First-principles data

compound	space group	method	result
Y₂FePt₄Si₃	#115	r2SCAN	Y 4d PDOS per atom integrated over occupied states 2.1; yttrium 4d band centre (filled states only, Fermi level at zero) -2.81 eV; Fe 3d PDOS per atom integrated over occupied states 6.6; iron 3d band centre (filled states only, Fermi level at zero) -3.17 eV; Pt 5d PDOS per atom integrated over occupied states 9.0; platinum 5d band centre (filled states only, Fermi level at zero) -4.41 eV
Nb₂MoSn	#131	r2SCAN	Sn 5p PDOS per atom integrated over occupied states 2.8; tin 5p band centre (filled states only, Fermi level at zero) -3.31 eV
Ba₆PtAs₂	#12	r²SCAN+rVV10	As 4p PDOS per atom integrated over occupied states 5.0; arsenic 4p band centre (filled states only, Fermi level at zero) -1.84 eV
ZrPt₅Ga	#123	r2SCAN	Ga 4p PDOS per atom integrated over occupied states 2.4; gallium 4p band centre (filled states only, Fermi level at zero) -3.90 eV
La2Pt4GaGe3	P-4m2	r2SCAN	Ga 4s PDOS per atom integrated over occupied states 1.2; gallium 4s band centre (filled states only, Fermi level at zero) -6.74 eV; Ga 4p PDOS per atom integrated over occupied states 2.1; gallium 4p band centre (filled states only, Fermi level at zero) -3.34 eV; Ge 4s PDOS per atom integrated over occupied states 1.4; germanium 4s band centre (filled states only, Fermi level at zero) -9.25 eV
TlHgBr2F	P21/m	r²SCAN+rVV10	Tl 6s PDOS per atom integrated over occupied states 1.9; mean energy of the filled thallium 6s states measured from the valence band edge -2.59 eV; Tl 6p PDOS per atom integrated over occupied states 0.6; mean energy of the filled thallium 6p states measured from the valence band edge -2.48 eV; Hg 5d PDOS per atom integrated over occupied states 10; mean energy of the filled mercury 5d states measured from the valence band edge -5.68 eV
V₂MoRu₃	#123	r2SCAN	V 3d PDOS per atom integrated over occupied states 3.8; vanadium 3d band centre (filled states only, Fermi level at zero) -3.03 eV; Mo 4d PDOS per atom integrated over occupied states 5.2; molybdenum 4d band centre (filled states only, Fermi level at zero) -2.74 eV; Ru 4d PDOS per atom integrated over occupied states 7.3; ruthenium 4d band centre (filled states only, Fermi level at zero) -3.46 eV
YScAu4Ga2	R-3m	r2SCAN	Y 4d PDOS per atom integrated over occupied states 2.2; yttrium 4d band centre (filled states only, Fermi level at zero) -3.02 eV; Sc 3d PDOS per atom integrated over occupied states 1.9; scandium 3d band centre (filled states only, Fermi level at zero) -2.94 eV; Au 5d PDOS per atom integrated over occupied states 9.6; gold 5d band centre (filled states only, Fermi level at zero) -5.08 eV
Ca₂Ir₄GeAs₃	#115	r2SCAN	Ir 5d PDOS per atom integrated over occupied states 8.1; iridium 5d band centre (filled states only, Fermi level at zero) -3.28 eV; Ge 4s PDOS per atom integrated over occupied states 1.5; germanium 4s band centre (filled states only, Fermi level at zero) -9.50 eV; Ge 4p PDOS per atom integrated over occupied states 2.9; germanium 4p band centre (filled states only, Fermi level at zero) -4.18 eV
Ba2GdNbO6	Fm-3m	r2SCAN	Ba 5p PDOS per atom integrated over occupied states 5.9; mean energy of the filled barium 5p states measured from the valence band edge -11.07 eV; Gd 5d PDOS per atom integrated over occupied states 1.4; mean energy of the filled gadolinium 5d states measured from the valence band edge -2.48 eV; Gd 4f PDOS per atom integrated over occupied states 7.1; mean energy of the filled gadolinium 4f states measured from the valence band edge -1.70 eV
La5RhGe2	Pbam	r2SCAN	La 5d PDOS per atom integrated over occupied states 2.1; lanthanum 5d band centre (filled states only, Fermi level at zero) -1.69 eV; La 4f PDOS per atom integrated over occupied states 0.2; lanthanum 4f band centre (filled states only, Fermi level at zero) -1.48 eV; Rh 4d PDOS per atom integrated over occupied states 8.2; rhodium 4d band centre (filled states only, Fermi level at zero) -2.81 eV
BaRhSb	#198	r²SCAN+rVV10	Ba 5p PDOS per atom integrated over occupied states 6.0; barium 5p band centre (filled states only, Fermi level at zero) -13.71 eV; Rh 4d PDOS per atom integrated over occupied states 8.7; rhodium 4d band centre (filled states only, Fermi level at zero) -2.09 eV; Sb 5s PDOS per atom integrated over occupied states 1.7; antimony 5s band centre (filled states only, Fermi level at zero) -9.57 eV
C₈H₁₂O₂S	#4	r²SCAN+rVV10	S 3p PDOS per atom integrated over occupied states 1.6; mean energy of the filled sulfur 3p states measured from the valence band edge -6.17 eV
quartz-type boron arsenate	-	r2SCAN	O 2p PDOS per atom integrated over occupied states 4.9; mean energy of the filled oxygen 2p states measured from the valence band edge -2.74 eV
FeGeMoO₆	#102	r²SCAN+U	Mo 4d PDOS per atom integrated over occupied states 3.5; mean energy of the filled molybdenum 4d states measured from the valence band edge -3.90 eV; O 2p PDOS per atom integrated over occupied states 5.0; mean energy of the filled oxygen 2p states measured from the valence band edge -3.18 eV
beta-BiBO	-	r2SCAN	Bi 6s PDOS per atom integrated over occupied states 1.9; mean energy of the filled bismuth 6s states measured from the valence band edge -8.10 eV; Bi 6p PDOS per atom integrated over occupied states 1.2; mean energy of the filled bismuth 6p states measured from the valence band edge -3.53 eV; B 2p PDOS per atom integrated over occupied states 1.1; mean energy of the filled boron 2p states measured from the valence band edge -5.55 eV
HfNbMn4	P-3m1	r2SCAN	Hf 5d PDOS per atom integrated over occupied states 3.2; hafnium 5d band centre (filled states only, Fermi level at zero) -2.00 eV; Nb 4d PDOS per atom integrated over occupied states 4.4; niobium 4d band centre (filled states only, Fermi level at zero) -1.89 eV; Mn 3d PDOS per atom integrated over occupied states 5.7; manganese 3d band centre (filled states only, Fermi level at zero) -2.80 eV
KNaMnH₉	#62	r2SCAN	K 3p PDOS per atom integrated over occupied states 6.0; mean energy of the filled potassium 3p states measured from the valence band edge -12.05 eV; Mn 3d PDOS per atom integrated over occupied states 6.3; mean energy of the filled manganese 3d states measured from the valence band edge -1.00 eV; H 1s PDOS per atom integrated over occupied states 1.2; mean energy of the filled hydrogen 1s states measured from the valence band edge -2.06 eV
C₆H₄HgN₄S₂	#15	r²SCAN+rVV10	Hg 5d PDOS per atom integrated over occupied states 9.9; mean energy of the filled mercury 5d states measured from the valence band edge -5.57 eV; C 2p PDOS per atom integrated over occupied states 2.5; mean energy of the filled carbon 2p states measured from the valence band edge -5.24 eV; N 2p PDOS per atom integrated over occupied states 3.6; mean energy of the filled nitrogen 2p states measured from the valence band edge -3.92 eV
C₆H₇BrN₂O₂	#43	r²SCAN+rVV10	C 2p PDOS per atom integrated over occupied states 2.7; mean energy of the filled carbon 2p states measured from the valence band edge -4.75 eV; H 1s PDOS per atom integrated over occupied states 0.6; mean energy of the filled hydrogen 1s states measured from the valence band edge -6.40 eV; O 2p PDOS per atom integrated over occupied states 4.4; mean energy of the filled oxygen 2p states measured from the valence band edge -3.63 eV
ScNi5P2	Immm	r2SCAN	Sc 3d PDOS per atom integrated over occupied states 1.9; scandium 3d band centre (filled states only, Fermi level at zero) -2.69 eV; Ni 3d PDOS per atom integrated over occupied states 8.8; nickel 3d band centre (filled states only, Fermi level at zero) -2.39 eV; P 3p PDOS per atom integrated over occupied states 3.9; phosphorus 3p band centre (filled states only, Fermi level at zero) -5.64 eV
InSbO3	R-3	r²SCAN+rVV10	In 5s PDOS per atom integrated over occupied states 0.5; mean energy of the filled indium 5s states measured from the valence band edge -5.22 eV; In 5p PDOS per atom integrated over occupied states 0.7; mean energy of the filled indium 5p states measured from the valence band edge -3.59 eV; Sb 5s PDOS per atom integrated over occupied states 1.5; mean energy of the filled antimony 5s states measured from the valence band edge -5.98 eV
Ca₂NiRhO₆	#14	r²SCAN+U	Ni 3d PDOS per atom integrated over occupied states 8.1; mean energy of the filled nickel 3d states measured from the valence band edge -2.88 eV; Rh 4d PDOS per atom integrated over occupied states 6.5; mean energy of the filled rhodium 4d states measured from the valence band edge -4.77 eV; O 2p PDOS per atom integrated over occupied states 5.0; mean energy of the filled oxygen 2p states measured from the valence band edge -2.48 eV
Y4N2Se2S	C2/m	r2SCAN	S 3p PDOS per atom integrated over occupied states 4.8; mean energy of the filled sulfur 3p states measured from the valence band edge -3.00 eV